[GGA-PBEsol] Co4FeNi7 (space group P4/mmm, #123): phonon-limited resistivity at 300 K along the best direction = 2.01 μΩ cm, mean spin polarisation of a current that phonons alone scatter = 94 %, size of the mean spin polarisation of a current that phonons alone scatter = 94 %, largest spin polarisation along any direction of a current that phonons alone scatter = 97 %
[r2SCAN meta-GGA] Cu2Sc3Zr (space group P4/mmm, #123): bulk modulus = 83 GPa
[r²SCANh] beta-B2HfO5: static dielectric constant = 10.6
[r2SCAN meta-GGA] (0001)-oriented Pd2RbSe3 surface (space group P-3m1, #164): ionization potential = 3.48 eV
[r²SCAN+rVV10] Nb8Ru (space group Fmmm, #69): formation energy = -0.12 eV per atom
[r²SCAN+U] CoMn2O4 (space group I41/amd): shear modulus = 60 GPa, Young's modulus = 159 GPa
[optB86b-vdW] BiHgP (space group P3m1, #156): volume = 26.3 Å³ per atom
[r²SCAN+rVV10] NaGeSbO5 (space group C2/c), (100) surface: surface energy = 1.32 J/m²
[r2SCAN meta-GGA] Ni3Y2 (space group Cmce, #64): root-mean-square Fermi velocity = 2.73 10⁵ m/s, plasma frequency along a = 2.51 eV, plasma frequency along b = 2.59 eV, plasma frequency along c = 2.80 eV
[r2SCAN meta-GGA] Zr3AlC (space group Cmcm): mean ε2 of the transitions between bands from 800 to 2500 nm = 18.5, mean absorption of a small sphere in water from 700 to 1350 nm = 6.7 μm² per μm³, mean absorption of a small sphere in water from 400 to 700 nm = 15.4 μm² per μm³
[r2SCAN meta-GGA] Ca4RhIn (space group P-1), (1-20) surface: work function = 2.91 eV
[r²SCANh] PbGa2O5 (space group Cmcm) (remark: without LO-TO splitting): highest zone-center phonon frequency = 781 cm⁻¹
[r2SCAN meta-GGA] Hf3InN2 (space group P-6m2, #187): volume = 15.0 Å³ per atom
[r2SCAN meta-GGA] sodium nitrite (NaNO2) (space group Imm2, #44), (110) face: ionization potential = 5.91 eV
[r2SCAN meta-GGA] Ca7Ge3P2 (space group Cmmm): net magnetic moment = 0.00 μB per atom
[r2SCAN meta-GGA] KO5Sr2Ta (space group I4/mcm, #140): bulk modulus = 53 GPa
[r2SCAN meta-GGA] CoScSn (space group Pnma, #62): magnetisation = 0.00 T, size of the spin polarisation at Fermi level = 0.00 %, lead of parallel spins over the best other order = -64 meV per magnetic atom
[r²SCANh] copper zinc silicon sulfide (Cu2ZnSiS4) (space group Pmn21, #31): formation energy = -0.73 eV per atom
[r2SCAN meta-GGA] rubidium selenate (Rb2SeO4) (space group Pnma, #62): formation energy = -1.55 eV per atom [experiment: formation enthalpy = -1114.2 kJ/mol (298 K)]
[isotropic Eliashberg theory in r²SCAN] InN2Y3 (space group P63/mmc, #194): superconducting temperature by isotropic Eliashberg theory = 1.3 K
[r²SCAN+rVV10] Dy4SnTe3 (space group R-3m, #166): volume = 29.0 Å³ per atom
[r²SCAN+rVV10] MoO6V3 (space group R3, #146): volume = 10.2 Å³ per atom
[r2SCAN meta-GGA] (116)-oriented Al2Pd5Y surface (space group I4/mmm, #139): surface energy = 1.65 J/m²
[r2SCAN meta-GGA] orthorhombic yttrium chromite: net magnetic moment = 0.00 μB per atom
[r²SCAN+rVV10] (100)-oriented C2KNdO6 surface (space group Pmn21, #31): surface energy = 0.86 J/m²
[Boltzmann equation in r²SCAN+rVV10] Al2Cu2SeTe3 (space group C2, #5): share of the lattice thermal conductivity that is tunnelling between modes at 300 K by the Boltzmann equation in r2SCAN = 0.78 %, ratio of the best direction's lattice thermal conductivity to the worst's at 300 K by the Boltzmann equation in r2SCAN = 1.09, lattice thermal conductivity in its worst direction at 300 K by the Boltzmann equation in r2SCAN = 8.02 W/(m K), mean width of the phonons, as a share of their frequency, at 300 K by the Boltzmann equation in r2SCAN = 1.31 %, mean lattice thermal conductivity at 300 K by the Boltzmann equation in r2SCAN = 8.41 W/(m K)
[r2SCAN meta-GGA] Ca2CdZnS4 (space group I-42m), (102) surface: ionization potential = 5.51 eV
[r²SCAN+rVV10] (01-11)-oriented NdO6Pa2 surface (space group P-3m1, #164): work function = 2.74 eV
[Boltzmann equation in r²SCAN] ZnMoN2 (space group P63/mmc): share of the lattice thermal conductivity that is tunnelling between modes at 300 K by the Boltzmann equation in r2SCAN = 1.42 %, ratio of the best direction's lattice thermal conductivity to the worst's at 300 K by the Boltzmann equation in r2SCAN = 3.06, lattice thermal conductivity in its worst direction at 300 K by the Boltzmann equation in r2SCAN = 5.99 W/(m K), mean width of the phonons, as a share of their frequency, at 300 K by the Boltzmann equation in r2SCAN = 1.35 %, mean lattice thermal conductivity at 300 K by the Boltzmann equation in r2SCAN = 14.20 W/(m K), mean lattice thermal conductivity in r2SCAN at 300 K in grains of 50 nm = 10.4 W/(m K)
[r²SCAN+U] Li2NiO20P4Ti4 (space group P-1, #2): shear modulus = 66 GPa, Young's modulus = 166 GPa
[r²SCAN+rVV10] chalcopyrite BeP2Sn: calculated least direct gap = 1.33 eV
[r²SCAN with the gap of HSE06, with independent particles] CdAl4As4Se (space group R3m): film's extinction coefficient k at 193 nm = 2.62, film's refractive index n at 193 nm = 1.83